Simulation summary

compound; space group; system; theory; result
PtPd₂NiGe₄; Pm, #6; uniaxial [001] strain of +3%; DFT-r2SCAN; "lattice constant a 5.607 Å; lattice constant b 3.555 Å; lattice constant c 6.305 Å; density 10.01 g/cm³; mean distance to the nearest neighbour 2.451 Å; shortest distance from Ge to its first shell of neighbours 2.425 Å"
Co₅Pd₃; R3m, #160; -; DFT-r2SCAN; "lattice constant a 2.628 Å; lattice constant c 50.55 Å; density 10.12 g/cm³; mean distance to the nearest neighbour 2.536 Å; shortest distance from Co to its first shell of neighbours 2.448 Å; longest distance from Co to its first shell of neighbours 2.653 Å"